Computed values

| compound | symmetry | method | cell volume per atom [Å3/atom] |
|---|---|---|---|
| AgHg2I5 | P1 | r²SCAN | 42 |
| BaTiIrGa | F4̄3m | GGA-PBEsol | 19 |